Simulation summary

ScMgZrIr (#216) by DFT (r2SCAN) => λ at the reflectance dip 480 nm, reflectance at the dip 34 %
Au3Al (C2/m) by DFT (r2SCAN) => E_form -0.2 eV per atom
TlBaPSe₄ (#11) by r2SCAN+rVV10 => hole mass along the b-axis 0.31 m₀, effective mass of holes at 8° to the a-axis 3.3 m₀, m* of holes at 8° from the normal to (001) 9.8 m₀
Zr₂TcPd (#225) by DFT (r2SCAN) => reflectance at 450 nm 48 %, reflectance at 550 nm 52 %, reflectance at 633 nm 58 %, reflectance at 650 nm 58 %
CaMgCdF₆ (#102) by DFT (r2SCAN) => mh* (ab plane) 2.0 m₀, hole effective mass along the c axis 48 m₀
KTbP4O12 (P21) by DFT (r2SCAN) (remark: 4f levels left out) => energy above the convex hull 0.0 meV per atom, theoretical density 3.59 g/cc
AgAuF₃ (#59) by DFT (r2SCAN) => average Bader volume of Ag 19.5 Å³, average Bader volume of Au 17.3 Å³, average Bader volume of F 12.6 Å³
Rb₂ScInBr₆ (#148) by r2SCAN+rVV10 => principal component of the electric field gradient at the rubidium site 2.03 ×10²¹ V/m², Rb-site field-gradient asymmetry parameter 0.00, unsigned quadrupole coupling constant (QCC) of Rb 6.57 MHz, highest ν_NQR(Rb) 3.28 MHz, principal component of the electric field gradient at the scandium site 0.26 ×10²¹ V/m², Sc-site field-gradient asymmetry parameter 0.00
Ba₃EuIr₂O₉ (#15) by DFT (r2SCAN) => bulk resistivity times mean free path along the axis where the product is largest 258 ×10⁻¹⁶ Ω m², degree of spin polarization of the current 97 %
Ca₄Ag₃Zn (#25) by DFT (r2SCAN) => Drude plasma energy ħΩ_p 4.18 eV, root-mean-square Fermi velocity 5.70 ×10⁵ m/s, ρ0 × λ 17.6 ×10⁻¹⁶ Ω m², min. plasma freq. 3.66 eV, max. plasma freq. 4.90 eV, ρλ product along the best axis 13.4 ×10⁻¹⁶ Ω m²
La5Ge2Sb (I4/mcm) by DFT (r2SCAN) => mean atomic volume 31 Å³/atom
La₄CrOSe₆ (#31) by hybrid DFT (HSE06) => calculated minimum vertical gap between the valence and conduction bands 1.78 eV